Simulation summary

Crystal	Space group	Case	Method	Remark	Result
AlBiTiScO$_6$	R3, #146	-	r2SCAN	-	electronic density of states near the Fermi level (within about 0.4 eV) 0.138 states/eV per atom; spin polarization P close to the Fermi level 39.19 %; maximum site-projected spin moment 0.329 Bohr magnetons
WNb$_3$Hf$_2$N$_6$	P3m1, #156	-	r2SCAN+D3(BJ)	-	electronic density of states near the Fermi level (within about 0.4 eV) 0.306 states/eV per atom
NbLuSe$_4$	P$\bar{6}$m2, #187	Ti atom occupying a Nb lattice site, doped at 1 in 4, biaxially strained by -1% in the (0001) plane	PBE+D3(BJ)	-	electronic density of states near the Fermi level (within about 0.4 eV) 0.743 states/eV per atom; spin polarization P close to the Fermi level 0.47 %; maximum site-projected spin moment 0.046 Bohr magnetons
Hf$_2$CSn MAX phase	P6$_3$/mmc, #194	neutral Hf-site vacancy, supercell of 32 atoms	PBE	doubtful	electronic density of states near the Fermi level (within about 0.4 eV) 0.314 states/eV per atom
Zr$_2$HfCN$_2$	P3m1, #156	-	r2SCAN	-	electronic density of states near the Fermi level (within about 0.4 eV) 0.288 states/eV per atom
Pb$_2$GeSn	R3m, #160	Sb atom occupying a Ge lattice site, doped with 25% antimony	PBEsol	-	electronic density of states near the Fermi level (within about 0.4 eV) 0.269 states/eV per atom
Ta$_3$TiC$_4$	Pmmm, #47	Hf atom occupying a Ta lattice site (site 2 of 2), 1-in-12 replacement	BLYP	-	electronic density of states near the Fermi level (within about 0.4 eV) 0.307 states/eV per atom
Al$_4$Li$_9$	P$\bar{1}$, #2	Fe atom occupying an Al lattice site (site 2 of 2), 1-in-8 replacement	PBEsol	-	electronic density of states near the Fermi level (within about 0.4 eV) 0.410 states/eV per atom; spin polarization P close to the Fermi level -21.44 %; M$_{tot}$ per cell 2.674 Bohr magnetons; maximum site-projected spin moment 2.812 Bohr magnetons
Ni$_5$Zr	F$\bar{4}$3m, #216	neutral Zr-site vacancy, supercell of 24 atoms	r2SCAN	doubtful	electronic density of states near the Fermi level (within about 0.4 eV) 1.270 states/eV per atom
AlBaSi	P$\bar{6}$m2, #187	La atom occupying a Ba lattice site, 1-in-8 replacement	optB88-vdW	-	electronic density of states near the Fermi level (within about 0.4 eV) 0.483 states/eV per atom
InAl$_2$B$_3$Sb$_3$As$_3$	Cm, #8	-	r2SCAN+rVV10	-	electronic density of states near the Fermi level (within about 0.4 eV) 0.083 states/eV per atom
C49 ZrSi$_2$	-	neutral Si-site vacancy (next to 2 Si and 6 Zr), supercell of 30 atoms	PBEsol	-	electronic density of states near the Fermi level (within about 0.4 eV) 0.260 states/eV per atom
SbO	Pm$\bar{3}$m, #221	-	PBE	-	electronic density of states near the Fermi level (within about 0.4 eV) 0.237 states/eV per atom
Mg7V	Fm-3m	-	LAK	not the ground state	electronic density of states near the Fermi level (within about 0.4 eV) 0.544 states/eV per atom; spin polarization P close to the Fermi level 9.37 %; maximum site-projected spin moment 2.743 Bohr magnetons
VMoC	I-4m2	-	r2SCAN	-	electronic density of states near the Fermi level (within about 0.4 eV) 0.717 states/eV per atom
NbZrC$_2$	R$\bar{3}$m, #166	-	rSCAN	-	electronic density of states near the Fermi level (within about 0.4 eV) 0.290 states/eV per atom
1T-PtSe$_2$	P$\bar{3}$m1, #164	Br atom occupying a Se lattice site, doped at 1 in 18, biaxially strained by -1.5% in the (0001) plane	PBE+D3(BJ)	-	electronic density of states near the Fermi level (within about 0.4 eV) 0.299 states/eV per atom
CdSnAs2	R-3m	neutral Cd interstitial, 28-atom cell	r2SCAN	-	electronic density of states near the Fermi level (within about 0.4 eV) 0.404 states/eV per atom
C15 V$_2$Zr	Fd$\bar{3}$m, #227	neutral Zr antisite on the vanadium site, supercell of 24 atoms	r2SCAN+rVV10	-	electronic density of states near the Fermi level (within about 0.4 eV) 1.683 states/eV per atom
CsCl-type AlPt	-	neutral Al antisite on the Pt site, supercell of 32 atoms	LDA	-	electronic density of states near the Fermi level (within about 0.4 eV) 0.310 states/eV per atom
Si$_2$CGe	P$\bar{4}$m2, #115	B atom occupying a C lattice site, 1-in-8 replacement	LDA	-	electronic density of states near the Fermi level (within about 0.4 eV) 0.209 states/eV per atom
MoB$_4$	Immm, #71	-	r2SCAN	-	electronic density of states near the Fermi level (within about 0.4 eV) 0.091 states/eV per atom
RuMgN$_2$	R3m, #160	neutral interstitial H, supercell of 28 atoms	LDA	-	electronic density of states near the Fermi level (within about 0.4 eV) 0.501 states/eV per atom
A15 IrMo$_3$	-	Pt atom occupying an Ir lattice site, doped with 25% platinum	rSCAN	-	electronic density of states near the Fermi level (within about 0.4 eV) 1.050 states/eV per atom
Nb$_4$Se$_7$Te	P3m1, #156	Ta atom occupying a Nb lattice site (site 4 of 4), 1-in-12 replacement	LDA	doubtful	electronic density of states near the Fermi level (within about 0.4 eV) 0.734 states/eV per atom
Pd7Ga3	C2/m	In substituting for Pd (site 4 of 4), 7.14% In	optB86b-vdW	-	electronic density of states near the Fermi level (within about 0.4 eV) 0.327 states/eV per atom
WC-type WN	-	-	r2SCAN	-	electronic density of states near the Fermi level (within about 0.4 eV) 0.501 states/eV per atom
WMo3SeTe7	Pm	-	vdW-DF-cx	-	electronic density of states near the Fermi level (within about 0.4 eV) 0.342 states/eV per atom
W$_2$TiHfO$_8$	P1, #1	-	PBEsol	-	electronic density of states near the Fermi level (within about 0.4 eV) 0.419 states/eV per atom; formation energy referenced to the Pc phases of HfWO$_4$ and TiWO$_4$ 2.864 meV/atom
PtTiSe$_2$Te$_2$	P3m1, #156	Bi atom occupying a Te lattice site (site 2 of 4), doped with 25% bismuth	rev-vdW-DF2	-	electronic density of states near the Fermi level (within about 0.4 eV) 0.460 states/eV per atom
Sc6MgCdC2	Fm-3m	In substituting for Mg, 1 in 4	PBE	doubtful	electronic density of states near the Fermi level (within about 0.4 eV) 0.872 states/eV per atom
SnSi$_5$C$_4$Ge$_2$	P3m1, #156	Ga atom occupying a Si lattice site (site 3 of 5), doped with 5% gallium	PBE+D3(BJ)	-	electronic density of states near the Fermi level (within about 0.4 eV) 0.121 states/eV per atom